Ge on Si's site near the interface of pseudomorphic Si0.5Ge0.5 on Si(001) (3.4 Å into the Si from interface 1, at a site bonded to 4 Si, Fermi level at the VBM of Si0.5Ge0.5, against Ge and Si) was studied in HISS (remark: one site in one model; not checked against measurements), where its formation energy (q = 0) equals 0.01 eV.
Within r²SCAN with semicore states, an In atom (bonded to 4 O at 2.06 to 2.11 Å) in amorphous phase of In-Ga-Zn-O with 3:1:1 cation stoichiometry (quenched structure 8, no defects) (remark: such values missed their lab check, which had only other elements; a learned potential made the glass) is found to have a ¹¹⁵In C_Q of -118 MHz.
The reaction Hf* + 4 F* + 4 SiBr4(g) → Hf vacancy + HfBr4(g) + 4 SiFBr3(g) at a top Hf atom (originally bonded to 6 F; already out on the surface, 6.3 Å from its lattice site) on surface-fluorinated monoclinic HfO2(-111) (F coverage: 18.3 atoms/nm²) (rebuilt surface, 1.31 nm² simulation cell) was studied in ωB97M-V//r²SCAN+rVV10 (remark: r2SCAN+rVV10 missed its lab check on which materials etch; the surface has many rebuilt forms, and lower ones may exist; the surface is metastable, as it has a lower form), where its energy of the overall reaction per atom removed equals 1.22 eV.
An O atom (neighbours Ga at 1.80 Å (which has 4 O), Ga at 1.86 Å (5 O), In at 2.14 Å (4 O); 3.3 Å from the defect) at an O vacancy with one H 2.8 Å away (charge 0; as H on metal; the missing O was bonded to 1 In and 2 Ga; the metals nearest to the vacant site are Ga at 2.1 Å, In at 2.2 Å, Ga at 2.6 Å, In at 2.8 Å and Ga at 3.2 Å) in a-In-Ga-O (cation ratio In:Ga = 1:5) was studied in LAK on r²SCAN geometries (remark: not checked against measurements; a learned potential made the glass; this form is never the stable one in HSE06), where its oxygen-17 isotropic hyperfine coupling (HFC) equals -110 MHz, its ¹⁷O hyperfine tensor eigenvalue closest to zero equals -96.0 MHz, its intermediate-magnitude ¹⁷O A-tensor principal component equals -97.0 MHz and its largest-magnitude principal value of the ¹⁷O hyperfine tensor equals -135 MHz.
A Si atom (bonded to H and 2 N, and to 2 Ru of the surface) of intact adsorbed SiH2(NEt2)2 on O(2×2)/Ru(0001) surface with hcp-site O at 1/4 ML coverage (surface coverage 0.57 nm⁻²) was studied in r²SCAN on r²SCAN+rVV10 geometries (remark: partly dissociated, with a bond stretched by over 18%; at best metastable, as a reacted form is lower; a bond of the surface opens), where its Si Bader charge (ground state) equals 2.47 e, its atoms-in-molecules (AIM) charge on Si with the core vacancy present and its charge counted equals 1.62 e and its adsorbate Bader electron gain in the core-hole state (overstates charge transfer) equals 1.31.
A Zn atom (bonded to 4 O; 2.68 Å from the defect) at an O vacancy holding two H (charge 0; as two H on metals; the missing O was bonded to 4 Zn; nearest metals Zn at 1.7 Å, Zn at 2.0 Å, Zn at 2.5 Å, Zn at 3.1 Å and Zn at 3.4 Å) in a-In-Zn-O (cation ratio In:Zn = 1:3) was studied in LAK on r²SCAN geometries (remark: such values missed their lab check; a learned potential made the glass; includes a lasting rearrangement of the glass), where its zinc-67 quadrupolar coupling C_Q equals -20.2 MHz.
(001)-oriented polar orthorhombic ZrO2 (space group Pca2_1) between short-circuited (0001)-oriented hafnium electrodes (t = 8 cation layers, hcp Hf strained to film, monodomain, abrupt interfaces, P = 0 for cubic fluorite) was studied in PBEsol on r²SCAN+rVV10 geometries (remark: the same calculation in r2SCAN+rVV10 missed its lab check; includes any change in the interface's bonding), where its ferroelectric modulation of the electron barrier height (polarisation away from minus towards the electrode) equals 0.15 eV.
A Ga atom (bonded to 5 O; 3.72 Å from the defect) at interstitial H (charge -1; as a hydroxyl; nearest metals Zn at 2.5 Å, In at 2.6 Å, In at 2.7 Å, In at 2.7 Å and In at 2.7 Å) in a-InGaZnO4 model prepared by cooling at 3 K/ps was studied in LAK on r²SCAN geometries (remark: such values missed their lab check; a learned potential made the glass; metals trap two of the electrons, and in HSE06 such forms are almost never as stable as charge +1; includes a lasting rearrangement of the glass), where its ⁷¹Ga quadrupolar coupling constant C_Q equals 22.8 MHz.
an individual P atom on an uncovered RuAl(110) substrate was studied in rev-vdW-DF2 (remark: not checked against measurements), where its adsorption energy relative to the free atom (negative = bound) equals -5.444 eV.
Within r²SCAN ΔSCF, Hf on Al's site next to a vacancy of O in α-Al2O3 (space group R-3c) (charge -3, atom: O with 2 Al at 1.74 to 1.80 Å and 1 Hf at 2.17 Å, 2.2 Å from the defect) (remark: such values missed their lab check) is found to have an O 1s core-level shift relative to the perfect crystal of -2.47 eV, an initial-state component of the oxygen 1s XPS chemical shift, referenced to the defect-free host of -2.12 eV and a screening contribution to the O 1s binding-energy shift with respect to the pristine crystal of -0.35 eV.
Within ωB97M(2) with measured sublimation enthalpies, the reaction Zn(C2H5)2(g) + 1/4 [CuCl]4(g) → Cu(s) + Zn(C2H5)Cl(g) + 1/2 C2H4(g) + 1/2 C2H6(g) (remark: the same calculation in ωB97M-V missed its lab check) is found to have an enthalpy of reaction at 298 K of -0.75 eV.
Within DD-PBE0 on HSE06 geometries, Mg on C's site next to interstitial C in C (space group Fd-3m) (charge -1, spin 1/2, about Cs symmetry, nucleus: Mg with 11 C at 1.88 to 2.58 Å, part of the defect, 3.57 Å from the atom with the most spin) is found to have a ²⁵Mg NQCC of 19.0 MHz and a Voronoi spin population of the atom of 0.001 electrons.